DFT results

tetragonal Ba2CuN2 (100) surface in I4/mmm, d_slab = 4.0 Å
functional: TASK
work function φ: 0.58 eV

cubic BaZn (110) surface in Pm-3m, d_slab = 11.3 Å
functional: vdW-DF-cx
work function φ: 1.02 eV

tetragonal AlSnS2 (100) surface in I4/mcm, d_slab = 3.9 Å
functional: HSE06
work function φ: 4.98 eV

rhombohedral Zn2In2S5 in R3m, two-dimensional crystal, 2-layer stack
functional: rVV10
remark: doubtful
work function φ: 4.02 eV

monoclinic RuSbAs (100) surface in P2_1/c, d_slab = 10.8 Å
functional: PBEsol
work function φ: 4.50 eV

Ca3InGa in Cmcm, (001) surface, 7.9 Å film
functional: HSE06
work function φ: 3.25 eV

orthorhombic VPd6Cu5 (010) surface in Cmmm, d_slab = 11.7 Å
functional: r2SCAN+SOC
work function φ: 4.64 eV

monoclinic Sr4RhAg2 (110) surface in C2/m, d_slab = 4.4 Å
functional: HSE06
remark: doubtful
work function φ: 2.31 eV

cubic CrAl12 (001) surface in Im-3, d_slab = 11.2 Å
functional: LDA
work function φ: 3.96 eV

cubic GdCu (110) surface in Pm-3m, d_slab = 7.3 Å
functional: HSEsol
work function φ: 3.22 eV

tetragonal Rh5CoAl4 (110) surface in P4/mmm, d_slab = 6.3 Å
functional: r2SCAN
work function φ: 4.75 eV

Ba6Sr2Pd in Fm-3m, (111) surface, 21.6 Å film
functional: r2SCAN
work function φ: 2.39 eV

tetragonal Ag5Al4 (100) surface in I4/mmm, d_slab = 8.7 Å
functional: HISS
remark: doubtful
work function φ: 4.25 eV

hexagonal NbPdSi (10-10) surface in P-62m, d_slab = 3.7 Å
functional: LDA
work function φ: 4.74 eV

tetragonal NiAlNO (101) surface in P4/nmm, d_slab = 15.6 Å
functional: HSE06
work function φ: 4.10 eV

tetragonal V4Fe5Al (110) surface in P4/mmm, d_slab = 8.0 Å
functional: PBEsol
work function φ: 4.75 eV

tetragonal CaRh2Al2 (100) surface in P4/mbm, d_slab = 3.7 Å
functional: r2SCAN+rVV10
work function φ: 4.24 eV

MnIr2Ni6 in P-1, (001) surface, 10.8 Å film
functional: HSE06
remark: not the ground state
work function φ: 4.02 eV

rhombohedral AuCrTe2 (10-10) surface in R-3m, d_slab = 3.4 Å
functional: r2SCAN
work function φ: 5.21 eV

trigonal AgCu4Al3 (11-20) surface in P3m1, d_slab = 4.1 Å
functional: HISS
work function φ: 4.39 eV

MgV2Se4 in C2/m, (010) surface, 5.1 Å film
functional: r2SCAN
work function φ: 4.88 eV

tetragonal MgTiAu4 (101) surface in P4/mmm, d_slab = 12.7 Å
functional: r2SCAN+SOC
work function φ: 4.69 eV

cubic SrCaPtAu (110) surface in F-43m, d_slab = 10.2 Å
functional: HSE06
remark: doubtful
work function φ: 2.48 eV

Ag2GaS3 in Cc, (010) surface, 6.0 Å film
functional: HISS
work function φ: 7.05 eV